Calculated properties

* Ga8B8P11TeSb4 [P1]: DFT (r2SCAN) lattice constant a 7.447 Å, lattice constant b 8.300 Å, lattice constant c 9.651 Å
* Cd8TeSe4S3 [P3m1]: PET-OMAD-S+D3(BJ) (machine-learned potential) elastic Debye temperature 177.4 K
* (110) AuAlS2 surface [P2/c], slab thickness = 15.7 Å: DFT (r2SCAN) ionization energy 6.4 eV
* (101) C16 Al2Cu surface, slab thickness = 3.8 Å: DFT (PBEsol) work function 4.5 eV